Computed values

| Crystal | Functional | Remark | Result |
|---|---|---|---|
| the reaction MoO2(NH2)Cl* + H* → MoO2(NH2)* + HCl* on Mo/N-terminated β-Mo2N(001) | harmonic transition-state theory on rev-vdW-DF2 | this method missed its lab check on barriers; probably too high; only an estimate, as no saddle converged | log10 of the forward rate constant in s⁻¹ (200 °C, per site at unit coverages) -11.6; log10 of the forward rate constant in s⁻¹ (300 °C, per site at unit coverages) -6.9; log10 of the forward rate constant in s⁻¹ (400 °C, per site at unit coverages) -3.5; log10 of the backward rate constant in s⁻¹ (300 °C, per site at unit coverages) 13.1 |
| Σ15 (5-12)[11-2] symmetric tilt grain boundary in rock-salt TiN | r²SCAN | not checked against measurements | work of separation to the crystal's plain, relaxed faces 2.29 J/m²; work of cleaving the perfect crystal on the boundary's planes 4.90 J/m² |